Simulation summary

crystal; theory; remark; Cl–H distance in the transition state, breaking bond [Å]; hydrogen-oxygen distance in the activated complex (bond being formed) [Å]; magnitude of the TS imaginary frequency with the slab atoms held fixed [cm⁻¹]; q_Bader(ads) at the TS [e]; ΔZPE‡ (forward) [eV]
reaction HCl* + O* → OH* + Cl* on Si-terminated TaSi2(10-12); rev-vdW-DF2; the surface itself rearranges; 1.65; 1.16; 115; -1.44; 0.00